DFT results

ωB97M-V//ωB97X-D3(BJ) gives the gas-phase dissociative ionization e⁻ + AlMe(NH3) → AlMe + NH3⁺ + 2 e⁻ (remark: not checked against measurements) a 0 K thermochemical threshold energy of 10.51 eV. r²SCAN-D4//PBE0-D3(BJ) predicts that the gas-phase reaction Zr(CF3)(OMe)3 → Zr(CF3)(OMe)2 + OMe (remark: not checked against measurements; a species has a lower, rearranged form) has a bond dissociation enthalpy, ΔH_298 of 451.5 kJ/mol. DFT-PBEsol predicts that the (001) twin boundary in monoclinic ZrO₂ (remark: not checked against measurements; may depend on the cell's size) has an interfacial work of separation of 2.64 J m-2. DFT-r2SCAN gives a Zn atom (neighbours O at 1.90, 1.98 and 2.03 Å; H at 1.82 Å; nearest metal Zn at 3.02 Å; 1.82 Å from the defect) at an O vacancy holding one H (charge +1; as H on metal; the missing O was bonded to 2 In and 2 Zn; nearest metals Zn at 1.8 Å, Zn at 1.9 Å, In at 2.0 Å, In at 2.6 Å and In at 3.7 Å) in amorphous In-Ga-Zn oxide (In:Ga:Zn = 4:2:3) (remark: such values missed their lab check; a learned potential made the glass) a C_Q(⁶⁷Zn) of 24.1 MHz and an asymmetry parameter η of the electric field gradient tensor of 0.53.